First-principles data

Formula, Method, Remark, "lg(k_f/s⁻¹) at 200 °C, site-normalised, unit coverages", "lg(k_f/s⁻¹) at 300 °C, site-normalised, unit coverages", "lg(k_f/s⁻¹) at 400 °C, site-normalised, unit coverages", Base-10 logarithm of the per-site reverse rate constant in s⁻¹ at 300 °C and unit coverages
conversion of surface-bound Al(CH3)3 and RhCl(CO)2 into surface-bound Al(CH3)3Cl and Rh(CO)2 on Rh(100), harmonic transition-state theory on RPBE//rev-vdW-DF2, DFT didn't follow the whole path, 10.8, 11.0, 11.1, 11.3